DFT results

ordered CaAl1.5Ga2.5 (Amm2), +2% biaxial strain in the (010) plane
functional: optPBE-vdW
average DOS within approximately ±0.2 eV of the Fermi level: 0.241 states/eV per atom
mean in-plane stress σ_∥ (positive = tensile): 1.964 GPa

Fe4Ni2GaSn (P-4m2)
functional: MS-B86bl
average DOS within approximately ±0.2 eV of the Fermi level: 0.445 states/eV per atom
near-E_F spin polarization: -11.71 %
largest on-site spin moment: 2.807 μ_B

Mn2FePdNi2 (P3m1)
functional: WC
average DOS within approximately ±0.2 eV of the Fermi level: 0.958 states/eV per atom
near-E_F spin polarization: -45.36 %
largest on-site spin moment: 3.387 μ_B

VN2S6 (R3)
functional: HSE06+D3(BJ)
average DOS within approximately ±0.2 eV of the Fermi level: 0.298 states/eV per atom

Hf3Rh2PdAl3 (P-62m), -3% biaxial strain in the (0001) plane, other dimensions held
functional: LAK
average DOS within approximately ±0.2 eV of the Fermi level: 0.385 states/eV per atom

NiWSb2 (P6_3/mmc)
functional: SCAN
average DOS within approximately ±0.2 eV of the Fermi level: 0.406 states/eV per atom

Sr2MgPd4Sb3 (P-4m2), +1.2% biaxial strain in the (100) plane
functional: v2-sregTM
average DOS within approximately ±0.2 eV of the Fermi level: 0.426 states/eV per atom

ScHfAs (P4/nmm), on the lattice of ScHfSb
functional: GGA-PBEsol
average DOS within approximately ±0.2 eV of the Fermi level: 0.896 states/eV per atom
polycrystalline shear modulus in the Voigt-Reuss-Hill approximation: 39.06 GPa
Young's modulus (Voigt–Reuss–Hill average): 95.63 GPa
elastic modulus C11: 92.42 GPa
elastic modulus C12: 46.89 GPa
elastic modulus C13: 30.61 GPa

Zr3NbTi2Ge4 (Amm2)
functional: PBEsol+SOC
average DOS within approximately ±0.2 eV of the Fermi level: 0.855 states/eV per atom

Ag5NiSn2 (R3m), on the lattice of Cu5NiSn2
functional: OFR2
average DOS within approximately ±0.2 eV of the Fermi level: 0.263 states/eV per atom

MnP-type MoAs, +1.5% uniaxial strain along [010], other dimensions held
functional: GGA-PBEsol
average DOS within approximately ±0.2 eV of the Fermi level: 0.582 states/eV per atom
energy relative to the unstrained structure: 2.819 meV per atom
stress along the uniaxial loading direction (positive for tension): 3.617 GPa

Sc4RuCo (I422), at 8 GPa
functional: DFT-LDA
average DOS within approximately ±0.2 eV of the Fermi level: 1.049 states/eV per atom

WGa (I4_1/amd)
functional: r²SCAN
average DOS within approximately ±0.2 eV of the Fermi level: 0.493 states/eV per atom

NdPt2Si2 (I4/mmm)
functional: DFT-LDA
average DOS within approximately ±0.2 eV of the Fermi level: 3.246 states/eV per atom
near-E_F spin polarization: 75.77 %
largest on-site spin moment: 3.179 μ_B

LaAu5 (P6/mmm), on the lattice of PuAu5
functional: PBEsol+SOC
average DOS within approximately ±0.2 eV of the Fermi level: 0.473 states/eV per atom

Au5Al3 (P4/mmm)
functional: r²SCAN
average DOS within approximately ±0.2 eV of the Fermi level: 0.218 states/eV per atom